DFT results

Compound	Space group	Functional	Remark	net magnetization [μB per atom]
BaTi5Al3	P4/mmm	DFT (r2SCAN)	the magnetic order is undecided	0.0
GaIn2Mg	Cmc21, orthorhombic	DFT (r2SCAN)	-	0.0